Simulation summary

B2FeMo2 in P4/mbm, Ga incorporated on the B sublattice (GaB), substitution level 1/12 by MACE-MPA-0 (machine-learned potential) -> substitution energy E_sub 2.34 eV
BaCoLa2 in R3m, Au incorporated on the Co sublattice (AuCo), substitution level 1/7 by r2SCAN -> substitution energy E_sub -1.75 eV
TeZn in P6_422, C incorporated on the Zn sublattice (CZn), substitution level 1/12 by PBEsol -> substitution energy E_sub 5.23 eV
HfSe6TaZr in P3m1, Cl incorporated on the Se sublattice (ClSe) (site 2 of 6), substitution level 1/24 by rVV10 -> substitution energy E_sub -0.67 eV
CsRbTe in P4/nmm, Se incorporated on the Te sublattice (SeTe), substitution level 1/8 by PET-OMat-S (machine-learned potential) -> substitution energy E_sub -0.06 eV
As3Ga6NP2 in Pm, In incorporated on the Ga sublattice (InGa) (site 6 of 6), substitution level 1/12 by r2SCAN -> substitution energy E_sub 0.70 eV
chalcopyrite AgGaSe2, Br incorporated on the Se sublattice (BrSe), substitution level 1/16 by PBEsol -> substitution energy E_sub 0.78 eV
C5Nb4V in C2/m, B incorporated on the C sublattice (B_C) (next to 4 Nb and 2 V), substitution level 1/15 by HSE06 -> substitution energy E_sub -0.03 eV